DFT results

We ran ωB97M-V//ωB97X-D3(BJ) on gaseous InH(OH) (name: hydrido(hydroxo)indium) and found that its In(5p) character of the attached electron's orbital at the anion's equilibrium geometry is 41 %, its In(5s) character of the attached electron's orbital at the anion's equilibrium geometry is 31 %, its H(1s) character of the attached electron's orbital at the anion's equilibrium geometry is 21 % and its RMS orbital radius of the additional electron in the relaxed negative ion is 2.1 angstrom.
We ran ωB97M-V//ωB97X-D3(BJ) on gaseous InEt2(hmds) (name: (bis(trimethylsilyl)amido)diethylindium (INCA-1)) and found that its In(5p) character of the attached electron's orbital at the anion's equilibrium geometry is 50 %, its In(5s) character of the attached electron's orbital at the anion's equilibrium geometry is 19 %, its C(2p) character of the attached electron's orbital at the anion's equilibrium geometry is 12 %, its H(1s) character of the attached electron's orbital at the anion's equilibrium geometry is 4 %, its fraction of the relaxed anion's excess-electron orbital outside the occupied free-atom shells is 6 % and its RMS orbital radius of the additional electron in the relaxed negative ion is 2.2 angstrom.
When gaseous InMe(iBu) (name: isobutyl(methyl)indium) is calculated with ωB97M-V//ωB97X-D3(BJ), the In(5p) character of the attached electron's orbital at the anion's equilibrium geometry is 34 %, the In(5s) character of the attached electron's orbital at the anion's equilibrium geometry is 30 %, the C(2p) character of the attached electron's orbital at the anion's equilibrium geometry is 20 %, the H(1s) character of the attached electron's orbital at the anion's equilibrium geometry is 5 %, the C(2s) character of the attached electron's orbital at the anion's equilibrium geometry is 4 % and the fraction of the relaxed anion's excess-electron orbital outside the occupied free-atom shells is 6 %.
We ran ωB97M-V//ωB97X-D3(BJ) on gaseous InH2(NEtMe) (name: (ethylmethylamido)dihydridoindium) and found that its In(5p) character of the attached electron's orbital at the anion's equilibrium geometry is 60 %, its In(5s) character of the attached electron's orbital at the anion's equilibrium geometry is 16 %, its H(1s) character of the attached electron's orbital at the anion's equilibrium geometry is 10 %, its N(2p) character of the attached electron's orbital at the anion's equilibrium geometry is 9 %, its fraction of the relaxed anion's excess-electron orbital outside the occupied free-atom shells is 5 % and its RMS orbital radius of the additional electron in the relaxed negative ion is 2.3 angstrom.
We ran ωB97M-V//ωB97X-D3(BJ) on gaseous In(OEt) (name: ethoxoindium) and found that its In(5p) character of the attached electron's orbital at the anion's equilibrium geometry is 97 % and its RMS orbital radius of the additional electron in the relaxed negative ion is 3.0 angstrom.
When gaseous InH2(PH3) (name: dihydrido(phosphine)indium) is calculated with ωB97M-V//ωB97X-D3(BJ), the In(5p) character of the attached electron's orbital at the anion's equilibrium geometry is 49 %, the In(5s) character of the attached electron's orbital at the anion's equilibrium geometry is 28 %, the H(1s) character of the attached electron's orbital at the anion's equilibrium geometry is 19 % and the RMS orbital radius of the additional electron in the relaxed negative ion is 2.1 angstrom.